Calculated properties

We ran HISS on the H-decorated C_O defect in the near-interface region of a-Al2O3 on bixbyite In2O3(001) (2.5 Å from interface 1, on the bixbyite In2O3 side) (remark: one site in one model; a metastable level in HSE06; the passivant doesn't stay bonded at the defect; includes a wider rearrangement of the stack; an unsure charge correction; its depth differs with its charge; the same calculation in HSE06 missed its lab check) and found that its +7/+5 thermodynamic transition level with respect to the VBM of bixbyite In2O3 is 3.47 eV.